Simulation summary

ScTiW4 (No. 216); GGA-PBEsol; direction-averaged Drude plasma frequency 4.114 eV; direction-averaged resistivity scaling figure of merit (ρ0λ) 14.93 10⁻¹⁶ Ω m²; ν_VRH 0.328; polycrystalline P-wave velocity 4.959 km/s; transverse elastic wave velocity in the polycrystal 2.508 km/s; ΘD (elastic) 323.0 K
Ga5AlP2As4 (No. 146), +2.4% [1-100] uniaxial strain; r²SCAN; E_strained − E_unstrained 4.923 meV atom⁻¹; uniaxial tensile stress (negative in compression) 2.956 GPa
ZnLi3 (No. 139), using the ZnAl3 cell parameters; HSE12; DOS within ~0.2 eV of EF 0.306 states/eV per atom; average Fermi velocity 10.57 10⁵ m/s
HfTiTa4 (F-43m), on the lattice of HfZrTa4; PBEsol+DMFT; largest paramagnetic-state d-shell local moment at long times 0.549 μ_B; instantaneous d-shell moment (maximum over sites) 1.647 μ_B; effective mass enhancement 1.128
Mg2ZnC3N6 (C2/m); GGA-PBEsol; polycrystalline P-wave velocity 6.933 km/s; transverse elastic wave velocity in the polycrystal 3.021 km/s; ΘD (elastic) 460.5 K
BaSrPt2Ni2 (Imm2); GGA-PBEsol; average volume per atom 18.3 Å³/atom
MgCN2 (No. 166), under biaxial strain of +0.5% in the (11-20) plane; HSE; calculated direct gap Eg,dir 5.895 eV; E_strained − E_unstrained 0.408 meV atom⁻¹; mean in-plane stress (negative in compression) 1.463 GPa
half-Heusler TaRhSn; QSGW; calculated energy gap 1.54 eV
Ti2VC3 (No. 123); HSE; DOS within ~0.4 eV of EF 0.252 states/eV per atom
B4P2AsSb (P-4m2); GGA-PBEsol (remark: without LO-TO splitting); highest Γ-point phonon frequency 745 1/cm
HgIn2Te3Se (Cm); PET-OMAD-S (machine-learned potential); transverse elastic wave velocity in the polycrystal 1.538 km/s; ΘD (elastic) 158.5 K
Ta2W2Ru (No. 12); HSE; heat of formation -0.10 eV atom⁻¹
SnSeTe (No. 156); v2-sregTM; DOS within ~0.2 eV of EF 0.555 states/eV per atom; average Fermi velocity 6.359 10⁵ m/s
ordered Sc0.5Al0.5BN2 (No. 6); LDA; heat of formation -1.31 eV atom⁻¹
Si3C2 (No. 8), under biaxial strain of +0.8% in the (001) plane; PET-OMAD-S (machine-learned potential); average volume per atom 11.9 Å³/atom
Na2PoI6 (No. 87); GGA-PBEsol (remark: doubtful); direction-averaged hole mass mh (harmonic mean) 1.331 m_0
TaNbMo8 (Cmmm), +2% biaxial strain in the (001) plane, other dimensions held; HSE; calculated energy gap 0.00 eV
HfZr2SiO8 (No. 121), pressure: 20 GPa; GGA-PBEsol; average volume per atom 9.8 Å³/atom
CsKZnSiTe4 (No. 23); HSE; heat of formation -0.71 eV atom⁻¹
Ti2Ru4AgAl3 (No. 99); GGA-PBEsol; calculated energy gap 0.00 eV
GdPdZn2Al (No. 44); MACE-MPA-0 (machine-learned potential); heat of formation -0.54 eV atom⁻¹
B1 CaO, +5.4% shear, axes [110] and [001]; GGA-PBEsol; static k value 15.9 [experimental value: unstrained CaO (NaCl type, Fm-3m): static permittivity = 12]
InB3P2Sb2 (P-4m2); r²SCAN (remark: without LO-TO splitting); highest Γ-point phonon frequency 638 1/cm
Mo2Pb3Sb (No. 42); LDA; heat of formation 0.29 eV atom⁻¹
AlB5P5As (Pm), -1% uniaxial strain along [010]; rMS-RPBEl; DOS within ~0.4 eV of EF 0.069 states/eV per atom; E_strained − E_unstrained 1.252 meV atom⁻¹; uniaxial tensile stress (negative in compression) -2.511 GPa
Al3NPAs (No. 156), under biaxial strain of +0.5% in the (11-20) plane; r²SCAN; lowest q = 0 optical phonon frequency ν_opt (minus sign if imaginary) 87.11 1/cm
Zn2CdTe3 (Cmc21); GGA-PBEsol (remark: doubtful); average electronic part of the relative permittivity 8.759; static refractive index n(0) averaged over directions 2.960
Al4NAs3 (No. 38), under biaxial strain of +0.5% in the (001) plane; r2SCAN+D4 (remark: doubtful: the average over energy may be far from the value at the Fermi level itself, and can even change the other way); DOS within ~0.2 eV of EF 0.078 states/eV per atom
Pb3SnS4 (P4/mmm); r²SCAN (remark: doubtful: the gap is so narrow that the bands may be crossed or inverted); calculated direct gap Eg,dir 0.091 eV
Si5C3 (R3m), +2% uniaxial strain along [0001]; r²SCAN; average volume per atom 12.6 Å³/atom
HfZrTiS6 (No. 8), +2.4% [010] uniaxial strain; rVV10; average volume per atom 22.2 Å³/atom
ScZn2 (No. 189); HSE; lowest q = 0 optical phonon frequency ν_opt (minus sign if imaginary) 111.6 1/cm